1. TiTe3 (P4/mmm), on the lattice of SnTe3: revTPSS near-Fermi-level density of states (DOS, window half-width ≈ 0.2 eV) 0.724 states/eV per atom, spin polarisation near the Fermi level 59.71 %, maximum spin magnetic moment on a single atom 1.661 μB
2. nickelous oxide (I4/m, No. 87), at the lattice parameters of SnO: r2SCAN+rVV10 near-Fermi-level density of states (DOS, window half-width ≈ 0.2 eV) 0.654 states/eV per atom, spin polarisation near the Fermi level -80.27 %, maximum spin magnetic moment on a single atom 1.508 μB; vs observed: unstrained NiO (Fm-3m): ordered moment 1.77 μB (for Ni)
3. Al5N2As2Sb (R3m, No. 160): r2SCAN+D3(BJ) near-Fermi-level density of states (DOS, window half-width ≈ 0.2 eV) 0.106 states/eV per atom
4. Ti5WMn4 (P4/mmm, No. 123), external pressure of 4 GPa: DFT (LDA) near-Fermi-level density of states (DOS, window half-width ≈ 0.2 eV) 1.124 states/eV per atom
5. CaIn2Bi (P4/mmm, No. 123): DFT-PBEsol near-Fermi-level density of states (DOS, window half-width ≈ 0.2 eV) 0.461 states/eV per atom, Voigt–Reuss–Hill shear modulus 12.92 GPa, E_VRH 35.06 GPa, c11 57.06 GPa, c12 39.79 GPa, c13 30.81 GPa
6. Ge3Si6C (R3m, No. 160), +2% biaxial (0001) strain at constant perpendicular cell length: DFT-r2SCAN near-Fermi-level density of states (DOS, window half-width ≈ 0.2 eV) 0.044 states/eV per atom, strain energy per atom 10.44 meV atom⁻¹, average in-plane normal stress (+ tensile, − compressive) 4.289 GPa
7. Ni5Al (P4/mmm, No. 123): MS-B86bl near-Fermi-level density of states (DOS, window half-width ≈ 0.2 eV) 0.998 states/eV per atom, spin polarisation near the Fermi level -56.11 %, maximum spin magnetic moment on a single atom 0.595 μB
8. AgCu (P4/mmm, No. 123), uniaxially strained by -2.25% along [110]: DFT (LDA) near-Fermi-level density of states (DOS, window half-width ≈ 0.2 eV) 0.268 states/eV per atom, average Fermi velocity 10.39 10⁵ m/s, strain energy per atom 1.412 meV atom⁻¹, uniaxial stress (tension positive) -1.535 GPa
9. Ta2GaSe2 (R-3m, No. 166), biaxial ε∥ = -1.5%, (0001) plane: DFT (LDA) near-Fermi-level density of states (DOS, window half-width ≈ 0.2 eV) 0.446 states/eV per atom
10. TaRu8 (I4/mmm, No. 139), uniaxially strained by +1% along [001]: MVS near-Fermi-level density of states (DOS, window half-width ≈ 0.2 eV) 1.132 states/eV per atom
11. In2CoAu3Sn3 (P3m1, No. 156): DFT-PBEsol (remark: not the ground state) near-Fermi-level density of states (DOS, window half-width ≈ 0.2 eV) 0.767 states/eV per atom, spin polarisation near the Fermi level -56.58 %, maximum spin magnetic moment on a single atom 1.605 μB
12. V2B (I4/mcm, No. 140), external pressure of 10 GPa: OFR2 near-Fermi-level density of states (DOS, window half-width ≈ 0.2 eV) 0.568 states/eV per atom
13. Ba2Cu2AsSbF2 (P4mm, No. 99), biaxial ε∥ = -2.4%, (001) plane: DFT-r2SCAN near-Fermi-level density of states (DOS, window half-width ≈ 0.2 eV) 0.387 states/eV per atom, average in-plane normal stress (+ tensile, − compressive) -1.917 GPa
14. Cu3CS4 (I-42m, No. 121), uniaxially strained by +1% along [001]: DFT-HSE06 (remark: doubtful: the average over energy may be far from the value at the Fermi level itself, and can even change the other way) near-Fermi-level density of states (DOS, window half-width ≈ 0.2 eV) 0.571 states/eV per atom
15. Gd2MoO2 (I4/mmm, No. 139), +2% uniaxial deformation along [001], cell otherwise fixed: r2SCAN-L near-Fermi-level density of states (DOS, window half-width ≈ 0.2 eV) 0.471 states/eV per atom, spin polarisation near the Fermi level -66.42 %, maximum spin magnetic moment on a single atom 6.754 μB
16. Ca5PdAg4 (P4/mmm, No. 123), uniaxially strained by +1% along [100]: DFT-r2SCAN near-Fermi-level density of states (DOS, window half-width ≈ 0.2 eV) 0.571 states/eV per atom, strain energy per atom 0.379 meV atom⁻¹, uniaxial stress (tension positive) 0.387 GPa
17. BaPdSiGe2 (I4mm, No. 107), biaxial ε∥ = +0.75%, (001) plane: DFT-PBEsol near-Fermi-level density of states (DOS, window half-width ≈ 0.2 eV) 0.381 states/eV per atom, strain energy per atom 0.946 meV atom⁻¹, average in-plane normal stress (+ tensile, − compressive) 1.060 GPa
18. Sc3Pd (Cmcm): AM05 near-Fermi-level density of states (DOS, window half-width ≈ 0.2 eV) 1.534 states/eV per atom
19. Ag4Ge (P4/nbm): rMS-RPBEl (remark: doubtful) near-Fermi-level density of states (DOS, window half-width ≈ 0.2 eV) 0.319 states/eV per atom
20. AlBiSe (Cmc21, No. 36): OFR2 near-Fermi-level density of states (DOS, window half-width ≈ 0.2 eV) 0.162 states/eV per atom
21. Sc3ZrPd2 (P4/mmm): WC near-Fermi-level density of states (DOS, window half-width ≈ 0.2 eV) 0.980 states/eV per atom
22. Ta3Zr2CN4 (P3m1): DFT-PBEsol near-Fermi-level density of states (DOS, window half-width ≈ 0.2 eV) 0.512 states/eV per atom, Voigt–Reuss–Hill shear modulus 176.4 GPa, E_VRH 440.9 GPa, c11 543.5 GPa, c12 176.0 GPa, c13 115.1 GPa
23. dicobalt nitride (Pnnm, No. 58): DFT-PBEsol near-Fermi-level density of states (DOS, window half-width ≈ 0.2 eV) 0.850 states/eV per atom
24. WCo3 (Pm-3n, No. 223), ferromagnetic: v2-sregTM near-Fermi-level density of states (DOS, window half-width ≈ 0.2 eV) 0.753 states/eV per atom, spin polarisation near the Fermi level -74.13 %, maximum spin magnetic moment on a single atom 0.985 μB
25. Fe4ZnGa3 (R-3m): DFT-PBEsol near-Fermi-level density of states (DOS, window half-width ≈ 0.2 eV) 1.182 states/eV per atom, spin polarisation near the Fermi level -74.82 %, maximum spin magnetic moment on a single atom 1.299 μB
26. Y2Ga2Se (R-3m, No. 166): DFT-PBEsol near-Fermi-level density of states (DOS, window half-width ≈ 0.2 eV) 0.243 states/eV per atom
27. CoNi3 (I4/mmm, No. 139): DFT-PBEsol near-Fermi-level density of states (DOS, window half-width ≈ 0.2 eV) 1.339 states/eV per atom, spin polarisation near the Fermi level -76.04 %, Voigt–Reuss–Hill shear modulus 115.9 GPa, E_VRH 298.2 GPa, c11 328.1 GPa, c12 185.5 GPa
28. In4GeTe3 (I4/mmm, No. 139): DFT-r2SCAN near-Fermi-level density of states (DOS, window half-width ≈ 0.2 eV) 0.298 states/eV per atom
29. MnCr2GeSe6 (R3, No. 146): DFT-PBEsol near-Fermi-level density of states (DOS, window half-width ≈ 0.2 eV) 0.345 states/eV per atom, spin polarisation near the Fermi level 50.60 %, maximum spin magnetic moment on a single atom 3.349 μB
30. Pd6Cu2B (Fm-3m, No. 225), biaxial ε∥ = +3%, (001) plane: DFT-r2SCAN near-Fermi-level density of states (DOS, window half-width ≈ 0.2 eV) 0.453 states/eV per atom, average in-plane normal stress (+ tensile, − compressive) 2.776 GPa
31. CoNiAs (F-43m, No. 216): r2SCAN+SOC near-Fermi-level density of states (DOS, window half-width ≈ 0.2 eV) 0.744 states/eV per atom
32. Al4GaN4As (I-4m2, No. 119), +3% uniaxial deformation along [001], cell otherwise fixed: DFT-r2SCAN near-Fermi-level density of states (DOS, window half-width ≈ 0.2 eV) 0.107 states/eV per atom, strain energy per atom 7.698 meV atom⁻¹, uniaxial stress (tension positive) 6.593 GPa